Task: estimate the HSE06 ΔSCF on r2SCAN geometries result for a Ga atom (with a share of the trapped electrons; neighbours O at 1.88, 1.88 and 1.89 Å; nearest metal Ga at 2.39 Å; 1.35 Å from the defect) at an O vacancy (charge 0; the missing O was bonded to 3 Ga; nearest metals Ga at 1.4 Å, Ga at 1.9 Å, Ga at 2.7 Å, Zn at 3.2 Å and Ga at 3.5 Å) in non-crystalline Ga-Zn oxide of metal composition Ga:Zn = 2:1 (remark: not checked against measurements; a learned potential made the glass).
Answer: Ga 2p XPS binding energy shift vs. the mean over Ga atoms in the defect-free film -0.75 eV